Calculations on HfO$_{5}$W (#107) with SevenNet-l3i5 (machine-learned potential) yield a lowest optical phonon at the zone centre (negative if imaginary) of -167.0 cm⁻¹. Calculations on Lu (P63/mmc) with r2SCAN meta-GGA yield a lowest optical phonon at the zone centre (negative if imaginary) of 72.50 cm⁻¹. Calculations on 2H delafossite CuInO$_{2}$ (+1% axial strain in the [0001] direction) with PET-OMAD-S (machine-learned potential) yield a lowest optical phonon at the zone centre (negative if imaginary) of 31.83 cm⁻¹. Calculations on ordered HgS$_{0.5}$Te$_{0.5}$ (#123) (lattice parameters set to Eu$_{2}$STe values) with r2SCAN meta-GGA yield a lowest optical phonon at the zone centre (negative if imaginary) of -102.1 cm⁻¹. Calculations on HfO$_{4}$W (#123) with SevenNet-l3i5 (machine-learned potential) yield a lowest optical phonon at the zone centre (negative if imaginary) of -186.4 cm⁻¹. Calculations on rock-salt LuBi (Fm-3m) (+1.6% uniaxial strain along [111]) with WC yield a lowest optical phonon at the zone centre (negative if imaginary) of 118.5 cm⁻¹. With MACE-MPA-0 (machine-learned potential), we obtain for ErAuAl (F-43m) a lowest optical phonon at the zone centre (negative if imaginary) of 112.6 cm⁻¹. With MACE-MPA-0+D3(BJ) (machine-learned potential), we obtain for AlGa$_{2}$P$_{3}$ (#156) (-1.2% biaxial strain parallel to (0001)) a lowest optical phonon at the zone centre (negative if imaginary) of 47.47 cm⁻¹. With r2SCAN meta-GGA, we obtain for N$_{2}$NbZr (#123) (+3.6% biaxial strain parallel to (001)) a lowest optical phonon at the zone centre (negative if imaginary) of 120.8 cm⁻¹. With DFT (PBE), we obtain for Au$_{2}$I$_{3}$ (#167) a lowest optical phonon at the zone centre (negative if imaginary) of -32.55 cm⁻¹. With MACE-MPA-0 (machine-learned potential), we obtain for double perovskite O$_{6}$Sr$_{2}$TeZn (#87) a lowest optical phonon at the zone centre (negative if imaginary) of -50.26 cm⁻¹. Calculations on GeSSe (#156) with DFT-LDA yield a lowest optical phonon at the zone centre (negative if imaginary) of 141.2 cm⁻¹. Calculations on orthorhombic LiRb5S6 (Amm2) with SevenNet-0+D3(BJ) (machine-learned potential) (remark: doubtful: it relaxed to a cell whose proportions differ from the given one's by over 8%) yield a lowest optical phonon at the zone centre (negative if imaginary) of -85.26 cm⁻¹. With DFT (PBE), we obtain for AgCuS (Cmcm) (-1.5% biaxial strain in the (001) plane) a lowest optical phonon at the zone centre (negative if imaginary) of 39.13 cm⁻¹. With SevenNet-0 (machine-learned potential), we obtain for Bi$_{2}$O$_{6}$PbTi (#25) a lowest optical phonon at the zone centre (negative if imaginary) of -179.1 cm⁻¹. Calculations on Al3PAs2 (P3m1) with PBE+D3(BJ) yield a lowest optical phonon at the zone centre (negative if imaginary) of 65.61 cm⁻¹. With DFT-LDA, we obtain for ordered GaTe$_{0.5}$Se$_{0.5}$ (#160) (-1% biaxial strain parallel to (0001)) a lowest optical phonon at the zone centre (negative if imaginary) of 50.49 cm⁻¹. With SevenNet-l3i5 (machine-learned potential), we obtain for Cl$_{3}$CsPb (#160) (-0.5% biaxial strain parallel to (0001)) (remark: doubtful) a lowest optical phonon at the zone centre (negative if imaginary) of 17.08 cm⁻¹. Calculations on RhSn (P63/mmc) (on the lattice of PtSn) with DFT (PBE) yield a lowest optical phonon at the zone centre (negative if imaginary) of 98.92 cm⁻¹. Calculations on ordered Mg$_{0.75}$Zn$_{0.25}$O (#221) with DFT (PBE) yield a lowest optical phonon at the zone centre (negative if imaginary) of 178.7 cm⁻¹. With PBE+D3(BJ), we obtain for GeP$_{2}$Pb (#160) a lowest optical phonon at the zone centre (negative if imaginary) of 46.33 cm⁻¹. With MACE-MPA-0 (machine-learned potential), we obtain for Co$_{2}$Fe$_{5}$Pd$_{3}$ (#123) a lowest optical phonon at the zone centre (negative if imaginary) of 59.72 cm⁻¹. Calculations on HfPtSe$_{4}$ (#10) with PBE+D3(BJ) yield a lowest optical phonon at the zone centre (negative if imaginary) of -85.16 cm⁻¹. With PET-OMat-S (machine-learned potential), we obtain for CaMgSc$_{4}$Se$_{8}$ (#216) a lowest optical phonon at the zone centre (negative if imaginary) of 59.43 cm⁻¹. With DFT (PBEsol), we obtain for Ruddlesden-Popper Sr2SnO4 (I4/mmm) (+2.4% biaxial strain in the (100) plane) a lowest optical phonon at the zone centre (negative if imaginary) of 62.15 cm⁻¹. With PET-MAD-S 1.6 (machine-learned potential), we obtain for La2Ag4MgTl (P4/mmm) a lowest optical phonon at the zone centre (negative if imaginary) of -31.53 cm⁻¹. With rev-vdW-DF2, we obtain for a sheet of PtTe a lowest optical phonon at the zone centre (negative if imaginary) of 88.86 cm⁻¹. Calculations on Ba$_{3}$Hf$_{2}$O$_{9}$Zr (#123) (-0.5% biaxial strain parallel to (001)) with DFT (PBEsol) yield a lowest optical phonon at the zone centre (negative if imaginary) of 68.67 cm⁻¹, a mean electronic relative permittivity of 4.796, a long-wavelength refractive index (mean over directions) of 2.190 and a birefringence (extraordinary less ordinary index) of -0.004. Calculations on BaF$_{6}$Ge (#166) ((0001) biaxial strain, ε$_{∥}$ = +2.4%, ε$_{⊥}$ = 0) with WC yield a lowest optical phonon at the zone centre (negative if imaginary) of 52.50 cm⁻¹. With PET-OMAD-S (machine-learned potential), we obtain for NaO (#131) a lowest optical phonon at the zone centre (negative if imaginary) of -756.7 cm⁻¹. With PET-OMat-S (machine-learned potential), we obtain for SnGeSi14 (P-4m2) a lowest optical phonon at the zone centre (negative if imaginary) of 91.76 cm⁻¹. With DFT-LDA, we obtain for CdZnSeTe (R3m) a lowest optical phonon at the zone centre (negative if imaginary) of 38.92 cm⁻¹.